First-principles data

crystal  case  method  remark  result
erbium-doped Hf$_{0.5}$Zr$_{0.5}$O$_{2}$, antipolar orthorhombic phase (Pbca), 6.25% of cation sites doped, 1.56% of oxygen sites vacant as compensation  in-plane cell vectors of the polar phase's (111) plane scaled by 0% biaxial strain, own orientation of lowest energy, one special quasi-random Hf$_{15}$Zr$_{15}$Er$_{2}$O$_{63}$ cell  HSE06 on r2SCAN+rVV10 geometries  not checked against measurements; 4f levels left out  HOMO offset relative to the polar Pca2_1 film, with levels aligned at the anions -0.10 eV; conduction band minimum relative to that of the polar Pca21 film (aligned at the anions) 0.05 eV
hexagonal GaN  complex of gallium-site iron and nitrogen-site phosphorus, charge -1, Cs symmetry, local vibrational mode: the 2nd highest of 3, in a phonon gap  r2SCAN  its lab check passed, but had no case like this  harmonic vibrational frequency 467 cm^-1
an intermediate of the gas-phase ligand exchange AlF3 + Ga(CH3)3 → Al(CH3)F2 + Ga(CH3)2F  singlet, with both the old and the new bonds  ωB97X-D3(BJ)  -  relative entropy at 298 K and 1 bar (vs. separated reactants) -164.4 J/(mol K); Al···Ga separation in the additional bonding contact between the reactants 2.70 Å; Al-Ga Mayer bond order (extra bond between the reactants) 0.12; Hirshfeld partial charge summed over the first reactant's atoms -0.26 e
a-GaZnO (Ga:Zn = 5:1)  O atom (neighbours Ga at 1.85 Å (which has 4 O), Ga at 1.89 Å (5 O), Ga at 2.06 Å (6 O)), defect-free quenched configuration #6, spectral broadening 1 eV, measured ZnO peak used as the energy calibration standard  r2SCAN with a full core hole  such values missed their lab check; a learned potential made the glass  rising-edge energy at 0.25 Mb in the O K-edge absorption spectrum 532.45 eV; O K-edge absorption centroid position in the 528–548 eV window 538.57 eV; X-ray absorption peak energy E$_{p}$ (O K edge, 1st of 4 peaks) 534.2 eV; E$_{peak}$ (O K-edge XAS, 2nd of 4 peaks) 538.0 eV; energy of the 3rd of 4 peaks in the O K-edge XAS spectrum 541.2 eV; location of the 4th of 4 maxima in the O K-edge absorption cross-section 543.5 eV